hybrid DFT (HSE06) predicts that P substituting for Si in β-trisilicon tetranitride (remark: some electrons of P_Si(-3) may be the host's own) has a metastable transition level above valence band (-2/-3) of 4.70 eV and a metastable transition level below conduction band (-2/-3) of 1.08 eV.

hybrid DFT (HSE06) gives a pair made of Al substituting for Zn and the H interstitial in cubic zinc telluride a metastable transition level above valence band (+2/+1) of 0.91 eV and a metastable transition level below conduction band (+2/+1) of 1.33 eV.

DFT (r2SCAN) gives a pair made of Al substituting for Si and La substituting for Zr in zircon (ZrSiO<sub>4</sub>) a metastable transition level above valence band (0/-1) of 0.11 eV.

DFT (r2SCAN) gives a pair made of Sn substituting for Hf and Y substituting for Hf in monoclinic hafnium(IV) oxide (#14) a metastable transition level above valence band (-1/-2) of 4.26 eV and a metastable transition level above valence band (-2/-3) of 3.79 eV.

hybrid DFT (HSE06) gives a pair made of Ga substituting for Hf and Sr substituting for Hf in ordered Hf<sub>0.5</sub>Zr<sub>0.5</sub>O<sub>2</sub> (#7) (ordered alloy phase) a metastable transition level above valence band (-2/-3) of 1.50 eV and a metastable transition level below conduction band (-2/-3) of 4.09 eV.

DFT (r2SCAN) gives a pair made of the N interstitial and the O interstitial in 4H-carborundum (remark: N_i–O_i can rearrange into a lower defect) a metastable transition level above valence band (0/-1) of 0.97 eV.

PBE0 gives Ge substituting for Al in α-aluminum(III) oxide a metastable transition level above valence band (+1/0) of 6.32 eV, a metastable transition level above valence band (0/-1) of 5.64 eV and a metastable transition level above valence band (-1/-2) of 8.19 eV.

PBE0 gives a native O interstitial in A-lanthanum sesquioxide a metastable transition level above valence band (+1/0) of 0.91 eV.

DFT (r2SCAN) gives a pair made of Ta substituting for Zr and a vacancy on the Zr sublattice in monoclinic zirconium(IV) oxide (#14) (remark: the host may rearrange around Ta_Zr–v_Zr(0)) a metastable transition level above valence band (0/-1) of 1.07 eV.

hybrid DFT (HSE06) gives Al on Si's site next to interstitial Na in alpha-quartz SiO2 (P3221) (remark: the host may rearrange around Al_Si–Na_i(-2); some electrons of Al_Si–Na_i(-2) may be the host's own) a metastable transition level above valence band (-1/-2) of 6.57 eV and a metastable transition level below conduction band (-1/-2) of 1.22 eV.

DFT (r2SCAN) predicts that a pair made of a vacancy on the O sublattice and a vacancy on the O sublattice in bixbyite diindium trioxide has a metastable transition level above valence band (+4/+3) of 0.90 eV and a metastable transition level above valence band (+3/+2) of 0.54 eV.

hybrid DFT (HSE06) gives a pair made of Sn substituting for Ga and a vacancy on the Ga sublattice in indium gallium zinc oxide (InGaZnO<sub>4</sub>) (#10) (ordered alloy phase) (remark: the host may rearrange around Sn_Ga–v_Ga(+1)) a metastable transition level above valence band (+1/0) of 1.52 eV and a metastable transition level below conduction band (+1/0) of 1.46 eV.